When Fe2O3 (Ia-3) is measured, the band gap is 1.9 eV (β). Calculations on β-ferric oxide with HSE06 hybrid DFT yield a computed band gap of 3.08 eV. With r2SCAN meta-GGA, we obtain for CrTiO₄ (space group Cmmm, no. 65) a density of 4.54 g/cm³, an energy above competing phases of 52 meV/atom, a cohesive energy of 5.95 eV/atom and a states at Fermi level of 0.12 per eV per atom. Calculations on ordered ScSe₀.₇₅S₀.₂₅(010) (space group Cmmm, no. 65) with r2SCAN meta-GGA yield a surface energy of 0.55 J/m2. Calculations on Fe₄Co₈GaSi₃ (space group Pm3̄m, no. 221) with r2SCAN meta-GGA yield a net magnetic moment of 1.44 μB/atom. With r2SCAN meta-GGA, we obtain for CaHg₈(411) (space group I4/mmm, no. 139) a work function of 3.79 eV. With r2SCAN meta-GGA, we obtain for Mg3MoN4 (space group Pmn21) a bulk modulus of 128 GPa. With r²SCAN+rVV10, we obtain for L10 PtZn a net magnetic moment of 0.00 μB/atom. Calculations on ZrWN2 (space group Pnma) with r2SCAN meta-GGA yield a net magnetic moment of 0.00 μB/atom. Calculations on K10Co4O9 (space group P1) with derived from the RPA on the spins' coupling (on r²SCAN+U's orbitals) yield an absolute difference in energy between parallel spins and the best other order by the RPA of 45 meV per magnetic atom. Calculations on P₄O₇Se(111̄) (space group P1̄, no. 2) with r²SCAN+D4 yield a surface energy of 0.16 J/m2. Calculations on Ba₄In₆O₁₃ (space group Iba2, no. 45) with HSE06 hybrid DFT yield a net magnetic moment of 0.00 μB/atom. With r2SCAN meta-GGA, we obtain for the (111) surface of L12 Ni3Pt (space group Pm-3m) a surface energy of 1.86 J/m2.